F/Si(111) at a coverage of one F on every top-layer Si atom, etch step (*Si)2SiF2 + Br2(g) → (*Si)SiBrF2 + *SiBr (Br2 breaking the Si-Si back bond; once the site has reacted with 1 F2), 1.15 nm² surface cell by transition-state theory on HSE06-D3(BJ)//r2SCAN+rVV10 (remark: r2SCAN+rVV10 missed its lab check on barriers; a lower path may exist; an adsorbed atom starts beneath the surface) → log10 of the rate of crossing the barrier in s⁻¹ (from the gas at 1 Torr, per free site, 25 °C) -9.3, log10 of the rate of crossing the barrier in s⁻¹ (from the gas at 1 Torr, per free site, 250 °C) -4.4, log10 of the rate of crossing the barrier in s⁻¹ (from the gas at 1 Torr, per free site, 600 °C) -1.6, log10 of the rate constant of crossing the barrier in s⁻¹ (from the adsorbed state, 25 °C) -2.5, log10 of the rate constant of crossing the barrier in s⁻¹ (from the adsorbed state, 250 °C) 3.8, log10 of the rate constant of crossing the barrier in s⁻¹ (from the adsorbed state, 600 °C) 7.2
(101)-oriented alpha-cristobalite SiO2 with a silanol number of 4.9 OH/nm2 (all single silanols), reaction O-AlMeCl* + H2O2 → O-AlCl(OMe)* + H2O (oxidant's insertion; following O-H* + AlMe2Cl → O-AlMeCl* + CH4; the grafted Al is bonded to one O and one OH of the surface), 1.63 nm² supercell by transition-state theory on r2SCAN+rVV10 (remark: not checked against measurements; a higher saddle may lie on the way) → log10 of the rate of crossing the barrier in s⁻¹ (from the gas at 1 Torr, per free site, 100 °C) -2.0, log10 of the rate of crossing the barrier in s⁻¹ (from the gas at 1 Torr, per free site, 200 °C) -1.4, log10 of the rate of crossing the barrier in s⁻¹ (from the gas at 1 Torr, per free site, 300 °C) -0.9, log10 of the rate of crossing the barrier in s⁻¹ (from the gas at 1 Torr, per free site, 400 °C) -0.5, log10 of the rate constant of crossing the barrier in s⁻¹ (from the adsorbed state, 100 °C) -2.0, log10 of the rate constant of crossing the barrier in s⁻¹ (from the adsorbed state, 200 °C) 1.2
unpassivated clean InSb(110) surface, reaction CBr4(g) → CBr3* + Br* (dissociative adsorption; CBr3 goes to the Sb atom and Br to the In atom) at two bonded surface atoms (bare In and bare Sb), 1.80 nm² surface cell by transition-state theory on HSE06-D3(BJ)//r2SCAN+rVV10 (remark: r2SCAN+rVV10 missed its lab check on barriers; its electronic state is in doubt) → log10 of the rate of crossing the barrier in s⁻¹ (from the gas at 1 Torr, per free site, 300 °C) 2.9, log10 of the rate of crossing the barrier in s⁻¹ (from the gas at 1 Torr, per free site, 400 °C) 2.9, log10 of the rate of crossing the barrier in s⁻¹ (from the gas at 1 Torr, per free site, 500 °C) 2.8
hydroxylated monoclinic HfO2(-111), with 2.3 terminal OH and 2.3 bridging OH per nm², reaction O-AlEt2* + H2O → O-AlEt(OH)* + C2H6 (co-reactant's ligand exchange; following O-H* + AlEt3 → O-AlEt2* + C2H6; the grafted Al is bonded to one O and one OH of the surface), 1.31 nm² cell by transition-state theory on HSE06-D3(BJ)//r2SCAN+rVV10 (remark: r2SCAN+rVV10 missed its lab check on barriers; a higher saddle may lie on the way; the barrier may be largely the molecule's release from another site) → log10 of the rate of crossing the barrier in s⁻¹ (from the gas at 1 Torr, per free site, 400 °C) 3.7, log10 of the rate constant of crossing the barrier in s⁻¹ (from the adsorbed state, 100 °C) -1.1, log10 of the rate constant of crossing the barrier in s⁻¹ (from the adsorbed state, 200 °C) 1.8, log10 of the rate constant of crossing the barrier in s⁻¹ (from the adsorbed state, 300 °C) 3.7, log10 of the rate constant of crossing the barrier in s⁻¹ (from the adsorbed state, 400 °C) 5.1
4H-SiC(000-1) with single-bilayer steps and hydrogen passivation everywhere but the reaction site, reaction H(g) + F* → HF(g) (abstraction by a radical) at a surface Si atom at a step's edge, next to an H-covered Si atom, in-plane cell area 2.62 nm² by transition-state theory on ωB97M-V//r2SCAN+rVV10 with a CCSD(T) cluster correction (remark: r2SCAN+rVV10 missed its lab check on barriers) → log10 of the rate of crossing the barrier in s⁻¹ (from the gas at 1 Torr, per free site, 1100 °C) -1.5, log10 of the rate of crossing the barrier in s⁻¹ (from the gas at 1 Torr, per free site, 1350 °C) -0.3, log10 of the rate of crossing the barrier in s⁻¹ (from the gas at 1 Torr, per free site, 1600 °C) 0.6
bare (10-10) surface of wurtzite ZnO, etch step NF3(g) → F (on 1 Zn) + F (on 2 Zn) + NF (on 1 O), with the surface's Zn-O formed, and Zn-O parted (NF3 breaking its N-F bond), 1.34 nm² surface cell by transition-state theory on rev-vdW-DF2//r2SCAN+rVV10 (remark: not checked against measurements; a lower path may exist) → log10 of the rate of crossing the barrier in s⁻¹ (from the gas at 1 Torr, per free site, 25 °C) 1.2, log10 of the rate of crossing the barrier in s⁻¹ (from the gas at 1 Torr, per free site, 250 °C) 1.5, log10 of the rate of crossing the barrier in s⁻¹ (from the gas at 1 Torr, per free site, 600 °C) 1.9, log10 of the rate constant of crossing the barrier in s⁻¹ (from the adsorbed state, 25 °C) 8.3, log10 of the rate constant of crossing the barrier in s⁻¹ (from the adsorbed state, 250 °C) 10.1, log10 of the rate constant of crossing the barrier in s⁻¹ (from the adsorbed state, 600 °C) 11.0
H/Si0.5Ge0.5(100)-(2×1) at a coverage of one H on each dimer atom, etch step (*Ge)(*Si)(*SiH)GeF + HF(g) → (*Ge)(*SiH)GeF2 + *SiH (HF breaking the Ge-Si back bond), initial d(Ge–F) = 1.77 Å, d(Ge–Si) = 2.40 and 2.46 Å, d(Ge–Ge) = 2.44 Å at the reacting Ge, cleaved bond 2.40 Å, cell area 1.22 nm² by transition-state theory on r2SCAN+rVV10 (remark: this method missed its lab check on barriers; one random arrangement of the alloy) → log10 of the rate of crossing the barrier in s⁻¹ (from the gas at 1 Torr, per free site, 25 °C) -17.1, log10 of the rate of crossing the barrier in s⁻¹ (from the gas at 1 Torr, per free site, 250 °C) -8.5, log10 of the rate of crossing the barrier in s⁻¹ (from the gas at 1 Torr, per free site, 600 °C) -3.8, log10 of the rate constant of crossing the barrier in s⁻¹ (from the adsorbed state, 25 °C) -16.4, log10 of the rate constant of crossing the barrier in s⁻¹ (from the adsorbed state, 250 °C) -4.1, log10 of the rate constant of crossing the barrier in s⁻¹ (from the adsorbed state, 600 °C) 2.6
Ge(111):H with one H per top Ge, etch step I2(g) → I (on its neighbour I) + I (on the site's own Ge), with the surface's Ge-I parted (the first reaction of I2 near the Ge-Ge back bond of (*Ge)GeI3; once the site has reacted with 2 HI), 1.25 nm² surface cell by transition-state theory on HSE06-D3(BJ)//r2SCAN+rVV10 (remark: r2SCAN+rVV10 missed its lab check on barriers; another bond may react more easily) → log10 of the rate of crossing the barrier in s⁻¹ (from the gas at 1 Torr, per free site, 250 °C) 0.2, log10 of the rate of crossing the barrier in s⁻¹ (from the gas at 1 Torr, per free site, 600 °C) 1.3, log10 of the rate constant of crossing the barrier in s⁻¹ (from the adsorbed state, 25 °C) -4.4, log10 of the rate constant of crossing the barrier in s⁻¹ (from the adsorbed state, 250 °C) 3.0, log10 of the rate constant of crossing the barrier in s⁻¹ (from the adsorbed state, 600 °C) 7.0
β-Si3N4(0001) with 6.0 NH2 and 6.0 NH per nm², reaction N-SiH2(NHtBu)* + NH2 → N-SiH2(NH2)* + NHtBu (ligand's substitution by a radical; following N-H* + SiH2(NHtBu)2 → N-SiH2(NHtBu)* + tBuNH2; the grafted Si is bonded to one NH of the surface), 1.50 nm² cell by transition-state theory on r2SCAN+rVV10 (remark: not checked against measurements; a barrierless path may exist) → log10 of the rate of crossing the barrier in s⁻¹ (from the gas at 1 Torr, per free site, 100 °C) 4.0, log10 of the rate of crossing the barrier in s⁻¹ (from the gas at 1 Torr, per free site, 200 °C) 3.7, log10 of the rate of crossing the barrier in s⁻¹ (from the gas at 1 Torr, per free site, 300 °C) 3.4, log10 of the rate of crossing the barrier in s⁻¹ (from the gas at 1 Torr, per free site, 400 °C) 3.3, log10 of the rate constant of crossing the barrier in s⁻¹ (from the start of the path, 100 °C) 11.3, log10 of the rate constant of crossing the barrier in s⁻¹ (from the start of the path, 200 °C) 11.5
(111)B-oriented InAs with a clean 2×2 surface, reaction HCl(g) → Cl* + H* (dissociative adsorption) at two atoms of one trimer (bare As and bare As), 1.92 nm² surface cell by transition-state theory on r2SCAN+rVV10 (remark: this method missed its lab check on barriers; a lower path may exist) → log10 of the rate of crossing the barrier in s⁻¹ (from the gas at 1 Torr, per free site, 400 °C) -4.2, log10 of the rate of crossing the barrier in s⁻¹ (from the gas at 1 Torr, per free site, 550 °C) -2.8, log10 of the rate of crossing the barrier in s⁻¹ (from the gas at 1 Torr, per free site, 700 °C) -1.8, log10 of the rate constant of crossing the barrier in s⁻¹ (from the adsorbed state, 400 °C) 2.9, log10 of the rate constant of crossing the barrier in s⁻¹ (from the adsorbed state, 550 °C) 4.6, log10 of the rate constant of crossing the barrier in s⁻¹ (from the adsorbed state, 700 °C) 5.8
fluorinated anatase TiO2(101) with 5.2 terminal and 5.2 bridging F per nm², etch step *TiF2 + HCl(g) → *TiF2-Cl + H (on 1 O) (HCl splitting its H-Cl bond), 1.16 nm² surface cell by transition-state theory on HSE06-D3(BJ)//r2SCAN+rVV10 (remark: not checked against measurements) → log10 of the rate of crossing the barrier in s⁻¹ (from the gas at 1 Torr, per free site, 25 °C) -20.5, log10 of the rate of crossing the barrier in s⁻¹ (from the gas at 1 Torr, per free site, 250 °C) -10.7, log10 of the rate of crossing the barrier in s⁻¹ (from the gas at 1 Torr, per free site, 600 °C) -5.4, log10 of the rate constant of crossing the barrier in s⁻¹ (from the adsorbed state, 25 °C) -15.0, log10 of the rate constant of crossing the barrier in s⁻¹ (from the adsorbed state, 250 °C) -4.1
otherwise hydrogen-covered GaN(0001) surface, reaction H2O(g) + CH3* → OH* + CH4(g) (exchange with a surface group; the molecule's H atom bonds to the surface group's C atom, and the rest of the molecule stays on the surface) at a surface Ga atom, θ_H = 0.75 ML, neighbouring Ga site occupied by H, cell area 1.05 nm² by transition-state theory on ωB97M-V//r2SCAN+rVV10 (remark: not checked against measurements) → log10 of the rate of crossing the barrier in s⁻¹ (from the gas at 1 Torr, per free site, 700 °C) 4.1, log10 of the rate of crossing the barrier in s⁻¹ (from the gas at 1 Torr, per free site, 900 °C) 3.8, log10 of the rate of crossing the barrier in s⁻¹ (from the gas at 1 Torr, per free site, 1100 °C) 3.6, log10 of the rate constant of crossing the barrier in s⁻¹ (from the adsorbed state, 700 °C) 8.1, log10 of the rate constant of crossing the barrier in s⁻¹ (from the adsorbed state, 900 °C) 8.9, log10 of the rate constant of crossing the barrier in s⁻¹ (from the adsorbed state, 1100 °C) 9.5
fluorinated (0001)-oriented alpha-phase Al2O3, fluorine areal density 10.2×10¹⁴ cm⁻², ligand transfer F* + SiCl(CH3)3 → Cl* + SiF(CH3)3, which hands Cl to a top Al atom (originally bonded to 2 O and 2 F), 1.37 nm² surface cell by transition-state theory on rev-vdW-DF2//r2SCAN+rVV10 (remark: r2SCAN+rVV10 missed its lab check on barriers; the products lie above the transition state; the starting site has a lower form) → log10 of the rate of crossing the barrier in s⁻¹ (from the gas at 1 Torr, per free site, 150 °C) 2.4, log10 of the rate of crossing the barrier in s⁻¹ (from the gas at 1 Torr, per free site, 250 °C) 2.0, log10 of the rate of crossing the barrier in s⁻¹ (from the gas at 1 Torr, per free site, 350 °C) 1.8, log10 of the rate constant of crossing the barrier in s⁻¹ (from the adsorbed state, 150 °C) 6.8, log10 of the rate constant of crossing the barrier in s⁻¹ (from the adsorbed state, 250 °C) 7.8, log10 of the rate constant of crossing the barrier in s⁻¹ (from the adsorbed state, 350 °C) 8.5
bare GaAs(111)A-(2×2), reaction H2S(g) → SH* + H* (dissociative adsorption; SH goes to the Ga atom and H to the As atom) at two bonded surface atoms (bare Ga and bare As), 1.66 nm² surface cell by transition-state theory on ωB97M-V//r2SCAN+rVV10 (remark: r2SCAN+rVV10 missed its lab check on barriers) → log10 of the rate of crossing the barrier in s⁻¹ (from the gas at 1 Torr, per free site, 400 °C) -1.6, log10 of the rate of crossing the barrier in s⁻¹ (from the gas at 1 Torr, per free site, 550 °C) -0.8, log10 of the rate of crossing the barrier in s⁻¹ (from the gas at 1 Torr, per free site, 700 °C) -0.3, log10 of the rate constant of crossing the barrier in s⁻¹ (from the adsorbed state, 400 °C) 5.4, log10 of the rate constant of crossing the barrier in s⁻¹ (from the adsorbed state, 550 °C) 6.5, log10 of the rate constant of crossing the barrier in s⁻¹ (from the adsorbed state, 700 °C) 7.4
Ge(001)-(2×1) with all other surface sites capped by H, reaction SiH3Cl(g) → SiH3* + Cl* (dissociative adsorption; SiH3 goes to the Ge atom and Cl to the Sn atom) at the two atoms of one dimer (bare Ge and bare Sn), 2.56 nm² surface cell by transition-state theory on HSE06-D3(BJ)//r2SCAN+rVV10 (remark: r2SCAN+rVV10 missed its lab check on barriers; a lower path may exist) → log10 of the rate of crossing the barrier in s⁻¹ (from the gas at 1 Torr, per free site, 300 °C) 0.6, log10 of the rate of crossing the barrier in s⁻¹ (from the gas at 1 Torr, per free site, 400 °C) 0.8, log10 of the rate of crossing the barrier in s⁻¹ (from the gas at 1 Torr, per free site, 500 °C) 1.0, log10 of the rate constant of crossing the barrier in s⁻¹ (from the adsorbed state, 300 °C) 6.3, log10 of the rate constant of crossing the barrier in s⁻¹ (from the adsorbed state, 400 °C) 7.3, log10 of the rate constant of crossing the barrier in s⁻¹ (from the adsorbed state, 500 °C) 7.9
fluorinated (-111)-oriented slab of monoclinic ZrO2 with 18.0 × 10¹⁴ fluorine atoms per cm², ligand transfer F* + AlCl(CH3)2 → Cl* + AlF(CH3)2, which hands Cl to a top Zr atom (originally bonded to 5 F and 3 O; already with 1 Cl in place of as many F), 1.33 nm² surface cell by transition-state theory on RPBE//r2SCAN+rVV10 (remark: r2SCAN+rVV10 missed its lab check on barriers; a lower path may exist; the starting surface has a lower form; the surface is metastable, as it has a lower form) → log10 of the rate of crossing the barrier in s⁻¹ (from the gas at 1 Torr, per free site, 250 °C) -10.8, log10 of the rate of crossing the barrier in s⁻¹ (from the gas at 1 Torr, per free site, 350 °C) -9.2